Simulation summary

- monoclinic ZrO2 (No. 14), zirconium-site niobium, charge -1, spin 1, about C1 symmetry, nucleus: Zr with 7 O at 2.07 to 2.26 Å, 3.43 Å from the atom with the most spin: r2SCAN on HSE06 geometries local spin population from Voronoi analysis 0.013 electrons
- diamond cubic Si (Fd-3m), Se on Si's site next to Se on Si's site, charge +1, spin 1/2, about D3d symmetry, nucleus: Si with 4 Si at 2.35 to 2.36 Å, 5.86 Å from the atom with the most spin, mean of 12 alike: PBEsol on HSE06 geometries (remark: probably depends on the cell's size; sensitive to the k-mesh) local spin population from Voronoi analysis 0.006 electrons
- wurtzite GaN, gallium-site rhenium, charge +3, spin 1/2, about Cs symmetry, nucleus: Re with 4 N at 1.86 to 1.88 Å, part of the defect and with the most spin: PBEsol on HSE06 geometries local spin population from Voronoi analysis 0.575 electrons
- 4H-SiC (P63mc), Ga on Si's site next to Mg on Si's site, 4H polytype, charge -1, spin 1, on the hexagonal site of Si and the quasi-cubic site of Si, about C1 symmetry, nucleus: C with 2 Si at 1.81 to 1.82 Å, 1 Ga at 1.98 Å and 1 Mg at 2.11 Å, with the most spin: r2SCAN on HSE06 geometries (remark: the ground state is unsure) local spin population from Voronoi analysis 0.542 electrons
- cubic Y2O3 (Ia-3), Ca on Y's site next to F on O's site, charge -1, spin 1/2, on the Y site with 6 O at a mean 2.28 Å, about C1 symmetry, nucleus: Y with 5 O at 2.22 to 2.33 Å and 1 F at 2.42 Å, 4.0 Å from the atom with the most spin: HSE06 local spin population from Voronoi analysis 0.135 electrons, net s-electron spin within the atom's projector augmented-wave sphere 0.008 electrons, Np↑ − Np↓ in the atom's PAW sphere 0.026 electrons, d contribution to the site's PAW-sphere spin magnetisation 0.058 electrons, Nf↑ − Nf↓ in the atom's PAW sphere 0.004 electrons
- zinc-blende GaP (F-43m), Li on Ga's site, charge -1, spin 1/2, about C3v symmetry, nucleus: Ga with 4 P at 2.31 to 2.38 Å, 4.6 Å from the atom with the most spin, mean of 6 alike: r2SCAN on HSE06 geometries local spin population from Voronoi analysis 0.000 electrons
- zinc-blende Si0.5Ge0.5, silicon-site manganese, an ordered alloy, charge +1, spin 1, about Td symmetry, nucleus: Ge with 3 Si at 2.39 Å and 1 Mn at 2.51 Å, 2.51 Å from the atom with the most spin, mean of 4 alike: HSE06 (remark: may be spin-contaminated) local spin population from Voronoi analysis -0.225 electrons, net s-electron spin within the atom's projector augmented-wave sphere -0.014 electrons, Np↑ − Np↓ in the atom's PAW sphere -0.150 electrons, d contribution to the site's PAW-sphere spin magnetisation 0.002 electrons
- cubic diamond (C), magnesium–vacancy pair, charge -1, spin 3/2, about C2h symmetry, nucleus: C with 3 C at 1.49 to 1.51 Å and 1 Mg at 2.09 Å, with the most spin, mean of 4 alike: r2SCAN on HSE06 geometries (remark: the ground state is unsure) local spin population from Voronoi analysis 0.408 electrons
- ordered Hf0.5Zr0.5O2 (No. 7), pair made of hafnium-site titanium and hafnium-site yttrium, polar orthorhombic phase, Hf and Zr in alternate (001) planes, charge 0, spin 1/2, about C1 symmetry, nucleus: Zr with 7 O at 2.03 to 2.29 Å, 2.27 Å from the atom with the most spin: HSE06 (remark: a lower, rearranged state exists) local spin population from Voronoi analysis -0.005 electrons, net s-electron spin within the atom's projector augmented-wave sphere -0.001 electrons, d contribution to the site's PAW-sphere spin magnetisation -0.004 electrons
- monoclinic HfO2 (No. 14), pair made of hafnium-site niobium and hafnium-site silicon, charge 0, spin 1/2, about C1 symmetry, nucleus: Hf with 7 O at 2.05 to 2.25 Å, 3.42 Å from the atom with the most spin: HSE06 local spin population from Voronoi analysis 0.006 electrons, d contribution to the site's PAW-sphere spin magnetisation 0.006 electrons
- zinc-blende InP, pair made of phosphorus on the indium site and an indium vacancy defect, charge 0, spin 1/2, about Cs symmetry, nucleus: In with 4 P at 2.55 to 2.57 Å, 2.55 Å from the atom with the most spin: r2SCAN on HSE06 geometries (remark: a lower, rearranged state exists) local spin population from Voronoi analysis 0.000 electrons
- theta-Al2O3, pair made of oxygen-site fluorine and aluminum-site magnesium, charge +1, spin 1/2, on the O site with 3 Al at a mean 1.83 Å and the Al site with 6 O at a mean 1.93 Å, about C1 symmetry, nucleus: F with 2 Al at 1.78 to 2.09 Å and 1 Mg at 2.13 Å, part of the defect, 3.11 Å from the atom with the most spin: PBEsol on HSE06 geometries (remark: HSE06, which gave the structure, may spread the hole too far) local spin population from Voronoi analysis 0.000 electrons